Simulation summary

| formula | symmetry | case | method | remark | result |
|---|---|---|---|---|---|
| monoclinic HfO2 | P21/c | Nb on Hf's site next to Zr on Hf's site, charge 0, spin 1/2, about C1 symmetry, nucleus: Hf with 7 O at 2.05 to 2.24 Å, 3.39 Å from the atom with the most spin | HSE06 hybrid DFT | - | net spin within the atom's Voronoi cell 0.005 electrons; d contribution to the site's PAW-sphere spin magnetisation 0.005 electrons |
| anatase (TiO2) | - | Mn_Ti, charge 0, spin 3/2, about D2d symmetry, nucleus: Mn with 6 O at 1.89 to 1.90 Å, part of the defect and with the most spin | r²SCAN on HSE06 geometries | - | net spin within the atom's Voronoi cell 2.782 electrons |
| bixbyite In2O3 | Ia-3 | W_In–V_In center, charge +1, spin 1/2, on the In site with 6 O at a mean 2.18 Å and the In site with 6 O at a mean 2.19 Å, about C1 symmetry, nucleus: In with 6 O at 2.10 to 2.27 Å, 2.22 Å from the atom with the most spin | HSE06 hybrid DFT | this charge is never the stable one | net spin within the atom's Voronoi cell -0.006 electrons; s-orbital spin population in the atom's PAW sphere -0.003 electrons; p-projected spin magnetization within the atom's PAW sphere -0.006 electrons; d contribution to the site's PAW-sphere spin magnetisation -0.001 electrons |
| cubic diamond (C) | - | N_C–Si_C center, charge 0, spin 1/2, about Cs symmetry, nucleus: C with 4 C at 1.53 to 1.55 Å, 2.35 Å from the atom with the most spin | r²SCAN on HSE06 geometries | - | net spin within the atom's Voronoi cell 0.022 electrons |
| Si | - | Au_Si–Sn_Si center, charge +1, spin 1, about C3v symmetry, nucleus: Si with 4 Si at 2.36 to 2.37 Å, 5.73 Å from the atom with the most spin, mean of 3 alike | PBEsol on HSE06 geometries | the ground state is unsure | net spin within the atom's Voronoi cell 0.022 electrons |
| GaP | - | Cr_Ga, charge -2, spin 5/2, about Td symmetry, nucleus: Cr with 4 P at 2.40 Å, part of the defect and with the most spin | PBEsol on HSE06 geometries | - | net spin within the atom's Voronoi cell 3.897 electrons |
| 4H-SiC | P6_3mc | arsenic incorporated on the silicon sublattice complexed with vanadium incorporated on the silicon sublattice, 4H polytype, charge 0, spin 1, on the hexagonal site of Si and the quasi-cubic site of Si, about Cs symmetry, nucleus: Si with 4 C at 1.83 to 1.91 Å, 3.1 Å from the atom with the most spin, mean of 2 alike | DD-PBE0 on HSE06 geometries | - | net spin within the atom's Voronoi cell 0.009 electrons |
| cassiterite (SnO2) | - | Al_Sn–F_O center, charge +1, spin 1/2, about Cs symmetry, nucleus: Sn with 6 O at 2.03 to 2.24 Å, 2.24 Å from the atom with the most spin | HSE06 hybrid DFT | - | net spin within the atom's Voronoi cell -0.006 electrons; s-orbital spin population in the atom's PAW sphere -0.002 electrons; p-projected spin magnetization within the atom's PAW sphere -0.005 electrons; d contribution to the site's PAW-sphere spin magnetisation -0.003 electrons; f-orbital spin population in the atom's PAW sphere 0.001 electrons |
| GaN | - | Be_Ga–V_Ga center, charge -2, spin 1, about C1 symmetry, nucleus: Ga with 4 N at 1.92 to 1.97 Å, 1.92 Å from the atom with the most spin | DD-PBE0 on HSE06 geometries | - | net spin within the atom's Voronoi cell -0.004 electrons |
| GaAs | - | N_As–Si_Ga center, charge 0, spin 1/2, about Cs symmetry, nucleus: Ga with 4 As at 2.44 to 2.51 Å, 4.3 Å from the atom with the most spin, mean of 2 alike | DD-PBE0 on HSE06 geometries | this charge is never the stable one; probably depends on the cell's size | net spin within the atom's Voronoi cell 0.026 electrons |
| C-type Y2O3 | - | Si_Y–Zr_Y center, charge +1, spin 1/2, on the Y site with 6 O at a mean 2.28 Å and the Y site with 6 O at a mean 2.28 Å, about C1 symmetry, nucleus: Zr with 6 O at 2.05 to 2.76 Å, part of the defect and with the most spin | HSE06 hybrid DFT | this charge is never the stable one | net spin within the atom's Voronoi cell 0.453 electrons; s-orbital spin population in the atom's PAW sphere 0.047 electrons; p-projected spin magnetization within the atom's PAW sphere 0.004 electrons; d contribution to the site's PAW-sphere spin magnetisation 0.226 electrons; f-orbital spin population in the atom's PAW sphere 0.001 electrons |
| low quartz (SiO2) | - | Ge_Si–Li_i center, charge 0, spin 1/2, about C1 symmetry, nucleus: Si with 4 O at 1.61 to 1.63 Å, 3.3 Å from the atom with the most spin | PBEsol on HSE06 geometries | this charge is never the stable one | net spin within the atom's Voronoi cell 0.003 electrons |